Calculated properties

| compound | system | theory | remark | result |
|---|---|---|---|---|
| *CHCHNH → *CHCHN + *H on Ni2Al3(10-11) (Al-terminated) | - | optB88-vdW//rev-vdW-DF2 | not checked against measurements | ΔE_rxn (species adsorbed separately) 0.02 eV |
| SiHCl2* dissociation to SiCl2* + H* at the (100) surface of rhodium | - | optB88-vdW//rev-vdW-DF2 | not checked against measurements | ΔE_rxn (species adsorbed separately) -0.72 eV |
| the reaction CH3CH2C(O)CHCCCH* + O* → CH2CH2C(O)CHCCCH* + OH* on Ir(100) | - | optB88-vdW//rev-vdW-DF2 | not checked against measurements | ΔE_rxn (species adsorbed separately) -0.35 eV |
| the reaction Al(N(CH3)2)2(dmap)* → Al(N(CH3)2)(dmap)* + N(CH3)2* on Al/Cu-terminated η2-CuAl(001) (axes b < c < a) | dmap: 1-dimethylamino-2-propoxide | optB88-vdW//rev-vdW-DF2 | this method puts whole depositions too far uphill | ΔE_rxn (species adsorbed separately) 0.05 eV |
| amorphous SiO2 with a surface OH concentration of 4.1 per nm² | reaction O-H* + O-GeH3* → (O)2GeH2* + H2 (later ligand exchange; following O-H* + Ge2H6 → O-GeH3* + GeH4; the grafted Ge is bonded to one O of the surface; GeH3 = germyl), surface supercell of 1.45 nm² | r²SCAN+rVV10 | not checked against measurements; one patch of a glass that a learned potential made | ΔEr at the best site identified, products at infinite separation 0.09 eV |
| HfSi(210) surface step from Si3H8* + I* to SiH3SiH2SiH2* + HI* (reaction on the Si-terminated slab, bulk cell b < c < a) | - | rev-vdW-DF2 | not checked against measurements; an adsorbate has partly split | ΔE_rxn (species adsorbed separately) 1.05 eV |
| elementary step HCHO* → HCO* + H* on the Al/Cu-terminated θ-CuAl2(101) surface | - | r²SCAN+rVV10//rev-vdW-DF2 | not checked against measurements; the surface itself rearranges | ΔE_rxn (species adsorbed separately) 0.35 eV |
| reaction Al(C2H5)2(EtCp)* → Al(C2H5)(EtCp)* + C2H5* on Al-terminated NiAl(100) | - | RPBE//rev-vdW-DF2 | this method puts whole depositions too far uphill; an adsorbate's ring lies on the surface, and has nearly left its metal | ΔE_rxn (species adsorbed separately) -0.52 eV |
| amorphous Si3N4 substrate covered with NH2 at 4.3 per nm² and NH at 4.3 per nm² | etch step (*N)3Si(NH2) + HF(g) → (*N)3SiF + NH3(g) (HF replacing NH2, with a neighbouring group of the surface as the proton's relay), reacting Si initially has N nearest neighbors at 1.72, 1.75, 1.77 and 1.77 Å and loses its bond to the one at 1.72 Å, 1.16 nm² cell | HSE06-D3(BJ)//r²SCAN+rVV10 | not checked against measurements; its edge-sharing tetrahedra may be unusually reactive; one patch of a glass that a learned potential made; one site of one small amorphous model; the surface is metastable, as it has a lower form | ΔE_rxn with reactants and products at infinite separation -0.95 eV; ΔE (separated reactants → adsorbed products) -1.19 eV; energy required to desorb the volatile reaction product 0.24 eV |
| the reaction Al(N(CH3)2)3* → Al(N(CH3)2)2* + N(CH3)2* on Al/Ru-terminated RuAl(110) | - | rev-vdW-DF2 | this method puts whole depositions too far uphill | ΔE_rxn (species adsorbed separately) 0.28 eV |
| clean Ge(001)-(2×1) apart from the reaction site | reaction NH2* → NH* + H* (decomposition of an adsorbed fragment; the group's H moves to a surface Ge atom that is three or more bonds from its site, and its N atom bonds to a surface Ge atom that is bonded to its site) at the two atoms of one dimer (Ge-NH2 and Ge-H), surface supercell of 2.56 nm² | HSE06-D3(BJ)//r²SCAN+rVV10 | not checked against measurements | net energy change on reaction, ΔE 0.75 eV; ΔEr to the product at the lowest-energy site found 0.63 eV |
| bare anatase TiO2(001) | etch step *Ti + *OH + HCl(g) → *Ti-Cl + H2O(g) (HCl turning OH into H2O; once the site has reacted with 1 HCl), 1.28 nm² cell | RPBE//r²SCAN+rVV10 | not checked against measurements; other bonds change too; the surface is metastable, as it has a lower form | ΔE_rxn (separated reactants → adsorbed products, before desorption) -1.55 eV |
| HI* dissociation into H* and I* on CH2CHCH2-covered Mo(110) (CH2CHCH2 coverage 2.7 nm⁻²) | A = 1.12 nm² | rev-vdW-DF2 | not checked against measurements | ΔE_rxn (species adsorbed separately) -2.44 eV |
| reaction Al(CH3CH(CH2)CH3)3Br* + ZrBr3* → Al(CH3CH(CH2)CH3)2Br* + Zr(CH3CH(CH2)CH3)Br3* on Al-terminated D023-ZrAl3(110) | - | optB88-vdW//rev-vdW-DF2 | this method puts whole depositions too far uphill | ΔE_rxn (species adsorbed separately) -0.73 eV |
| amorphous SrTiO3 | reaction Ti-O + HF → Ti-F + H-O of one molecule with one Ti-O bond, at one 1.79 Å bond picked for a low transition state, with the attacked Ti bonded to 5 O, and the leaving O to 2 Ti and 1 Sr at angles of 106° and 157° to the bond | r²SCAN on r²SCAN+rVV10 geometries | the same calculation in r2SCAN+rVV10 missed its lab check on reaction energies; a learned potential made the glass; other bonds change too; the search is unsure in glasses with a metal; the molecule falls apart with no barrier; the attacked bond doesn't fully break | overall reaction energy from the free gas molecule and guest-free glass to the product (negative if downhill) -1.46 eV |
| Si(110):H (1 H per top Si) | etch step (*Si)SiH3 + *Si-H → *Si-*Si + SiH4(g) (SiH4 leaving, with a neighbour's H; once the site has reacted with 2 H2), in-plane cell area of 1.25 nm² | rev-vdW-DF2//r²SCAN+rVV10 | not checked against measurements; may include the relief of strain in an etched pit | energy change to the adsorbed products prior to desorption -0.21 eV |
| *CH3CH2OH → *CH3CH2O + *H on Ru(0001) predosed with fluorine to 11.8 atoms nm⁻² | A = 1.02 nm² | RPBE//rev-vdW-DF2 | not checked against measurements | ΔE_rxn (species adsorbed separately) 1.37 eV |
| the reaction cyclo[CH2CH2CH2CH2CH2CH2]* → cyclo[CH2CH2CH2CH2CH2CH]* + H* on Pt(111) | - | r²SCAN+rVV10//rev-vdW-DF2 | not checked against measurements | ΔE_rxn (species adsorbed separately) -0.28 eV |
| CH3CHCH2* → CH3CHCH* + H* on Si-terminated CoSi2(111) with 16.1 Si/nm² preadsorbed | A = 1.12 nm² | rev-vdW-DF2 | not checked against measurements | ΔE_rxn (species adsorbed separately) 0.33 eV |